{"compound": "Au8Sn2Bi", "space_group": "C2/m, monoclinic", "method": "DFT-r2SCAN", "average volume of gold atoms by Bader partitioning [Å³]": 21.0, "average volume of tin atoms by Bader partitioning [Å³]": 18.6, "average volume of bismuth atoms by Bader partitioning [Å³]": 24.1}